First-principles data

We ran binary-encounter-Bethe (BEB) theory on Hartree-Fock orbitals with an ωB97M-V threshold on gaseous SnH(OMe)3 (name: hydridotrimethoxotin) (remark: not checked against measurements) and found that its total electron-impact ionization cross section at 100 eV is 16.0 Å², its total electron-impact ionization cross section at 200 eV is 13.2 Å², its total electron-impact ionization cross section at 500 eV is 7.92 Å² and its total electron-impact ionization cross section at 1000 eV is 4.85 Å².
We ran binary-encounter-Bethe (BEB) theory on Hartree-Fock orbitals with an ωB97M-V threshold on gaseous GeO (name: germanium monoxide) (remark: not checked against measurements) and found that its total electron-impact ionization cross section at 100 eV is 4.60 Å², its total electron-impact ionization cross section at 200 eV is 3.66 Å², its total electron-impact ionization cross section at 500 eV is 2.16 Å² and its total electron-impact ionization cross section at 1000 eV is 1.31 Å².